Compound, Symmetry, System, observed, Method, Remark, Surface energy [J/m2]
Mg5ZnO6, C2/m, "(100) surface, 6.3 Å film", -, GGA-PBEsol, -, 1.00
high-temperature barium germanate, -, "(001) surface plane, t_film = 12.8 Å", -, GGA-PBEsol, -, 0.38
orthorhombic SnHfS3 (tin hafnium sulfide), "Pnma, #62", "(010) surface plane, t_film = 7.4 Å", -, GGA-PBEsol, doubtful: it includes the strain energy of another functional's geometry, 0.66
A-type yttrium oxide, "P-3m1, #164", "(11-20) surface plane, t_film = 3.6 Å", "Y2O3 (cubic, Ia-3): mean surface energy = 1.66 J/m² (surface enthalpy)", GGA-PBEsol, -, 1.30
rutile germanium dioxide, -, "(100) surface plane, t_film = 6.6 Å", -, DFT-LDA, -, 1.40
trigonal ZnSiN2 (zinc silicon nitride), "P3m1, #156", "(11-20) surface plane, t_film = 4.6 Å", -, MACE-MPA-0+D3(BJ) (machine-learned potential), -, 1.67
orthorhombic V-W compound VW, "Cmmm, #65", "(010) surface plane, t_film = 8.8 Å", -, GGA-PBE, doubtful: it includes the strain energy of another functional's geometry, 2.84
monoclinic YTaO4 (yttrium tantalate), "P2_1/c, #14", "(010) surface plane, t_film = 4.9 Å", -, GGA-PBE, -, 0.66
Ta2VCN2, Amm2, "(010) surface, 4.5 Å film", -, MACE-MPA-0 (machine-learned potential), -, 2.97
alpha-dicobalt silicide, -, "(100) surface plane, t_film = 9.8 Å", -, GGA-PBE, -, 2.32
CsCl-type FeCo, -, "(110) surface plane, t_film = 6.0 Å", -, GGA-PBE, doubtful: it includes the strain energy of another functional's geometry, 2.58
orthorhombic ordered Zr0.5Ti0.5O2, "Pmma, #51", "(100) surface plane, t_film = 3.9 Å", -, LDA+U, doubtful: it includes the strain energy of another functional's geometry, 0.99